Computed values

At the HSE level, chalcopyrite AgAlS₂ (sheared by +1.5% between the [110] and [001] axes) (remark: doubtful) shows a directional harmonic mean hole mass ⟨1/mh*⟩⁻¹ of 1.204 m_0.

According to GGA-PBEsol, La2Ti2SiO9 (C2/m) (remark: doubtful) has a directional harmonic mean hole mass ⟨1/mh*⟩⁻¹ of 2.818 m_0.

According to SCAN+rVV10, Ba4PbO5 (I4/m) (remark: doubtful) has a directional harmonic mean hole mass ⟨1/mh*⟩⁻¹ of 0.822 m_0.

At the LAK level, cubic perovskite SrTiO₃ (sheared by +1.5% between the [001] and [110] axes) shows a directional harmonic mean hole mass ⟨1/mh*⟩⁻¹ of 1.186 m_0, a median optical transition energy E_med of 6.436 eV, an E_strain of 1.036 meV atom⁻¹ and a shear stress τ of 1.826 GPa.

At the HSE12 level, XeC₂O₄F₂ (C2/m) ((100) plane strained biaxially by -4.5%) (remark: doubtful) shows a directional harmonic mean hole mass ⟨1/mh*⟩⁻¹ of 3.219 m_0.

At the LAK level, BiCrCl6 (C2) shows a directional harmonic mean hole mass ⟨1/mh*⟩⁻¹ of 2.562 m_0 and a maximum spin magnetic moment on a single atom of 2.922 Bohr magnetons.

At the r²SCAN+rVV10 level, CCl₂F₃I (Cmce) shows a directional harmonic mean hole mass ⟨1/mh*⟩⁻¹ of 1.291 m_0.

According to DFT-LDA, GeSi5 (P-3m1) (-2% uniaxial strain along [0001]) (remark: doubtful: the gap is so narrow that the bands may be inverted) has a directional harmonic mean hole mass ⟨1/mh*⟩⁻¹ of 0.203 m_0.

According to DFT-LDA, Ba₄Ge₂N₄Br₂ICl (P1) (remark: doubtful) has a directional harmonic mean hole mass ⟨1/mh*⟩⁻¹ of 2.232 m_0.

According to r²SCAN+rVV10, CdSn2O2Br2 (C2/m) has a directional harmonic mean hole mass ⟨1/mh*⟩⁻¹ of 1.059 m_0.

At the GGA-PBEsol level, ThZrTiO₆ (Cm) (remark: doubtful) shows a directional harmonic mean hole mass ⟨1/mh*⟩⁻¹ of 1.504 m_0.

At the GGA-PBEsol level, BaGe7P10 (P1) shows a directional harmonic mean hole mass ⟨1/mh*⟩⁻¹ of 0.540 m_0.

At the GGA-PBEsol level, SrSbVO₅ (P1̄) ((100) plane strained biaxially by -2%) shows a directional harmonic mean hole mass ⟨1/mh*⟩⁻¹ of 1.647 m_0, an E_strain of 3.635 meV atom⁻¹ and a mean in-plane normal stress in the tension-positive convention of -1.731 GPa.

According to MS1, CdTiN2 (I-42d) (on the lattice of ZnTiN2) has a directional harmonic mean hole mass ⟨1/mh*⟩⁻¹ of 0.749 m_0.

At the r²SCAN level, CsYHgSe₃ (Cmcm) (under uniaxial strain of +1.5% in the [010] direction, other dimensions fixed) shows a directional harmonic mean hole mass ⟨1/mh*⟩⁻¹ of 0.493 m_0, an E_strain of 0.630 meV atom⁻¹ and an axial stress under uniaxial loading (tensile positive) of 0.477 GPa.

At the r²SCAN+D3(BJ) level, C₁₀H₄Br₂N₄S₄ (P2₁/c) shows a directional harmonic mean hole mass ⟨1/mh*⟩⁻¹ of 1.143 m_0.

At the GGA-PBEsol level, GdAgOSe (P4/nmm) shows a directional harmonic mean hole mass ⟨1/mh*⟩⁻¹ of 0.381 m_0 and a maximum spin magnetic moment on a single atom of 6.844 Bohr magnetons.

At the r²SCAN level, CsCdSb (P6₃mc) (remark: doubtful: the gap is so narrow that the bands may be inverted) shows a directional harmonic mean hole mass ⟨1/mh*⟩⁻¹ of 0.103 m_0.

At the r²SCAN level, NaSrGeNbO₆ (F4̄3m) (remark: doubtful) shows a directional harmonic mean hole mass ⟨1/mh*⟩⁻¹ of 1.338 m_0.

According to HSE06+D3, CS₂ (P4₂/mnm) (external pressure of 0.5 GPa) (remark: doubtful) has a directional harmonic mean hole mass ⟨1/mh*⟩⁻¹ of 0.893 m_0.

At the TASK level, C₄H₈N₁₀O₈ (P1̄) (external pressure of 3 GPa) (remark: doubtful) shows a directional harmonic mean hole mass ⟨1/mh*⟩⁻¹ of 4.115 m_0.

According to GGA-PBEsol, Zn2AlNSe2 (Cmc21) has a directional harmonic mean hole mass ⟨1/mh*⟩⁻¹ of 0.399 m_0, a Voigt–Reuss–Hill shear modulus of 41.96 GPa, a Young's modulus (Voigt–Reuss–Hill average) of 109.6 GPa, a Poisson's ratio from the Hill-averaged bulk and shear moduli of 0.306 and an aggregate compressional wave velocity VP of 5.388 km s⁻¹.

At the DFT-LDA level, HfRuBr₆ (P3̄1m) (remark: doubtful) shows a directional harmonic mean hole mass ⟨1/mh*⟩⁻¹ of 5.927 m_0.

According to HSE, ZrO2 (P42/nmc) (+0.75% shear strain between [100] and [001]) (remark: doubtful) has a directional harmonic mean hole mass ⟨1/mh*⟩⁻¹ of 1.221 m_0.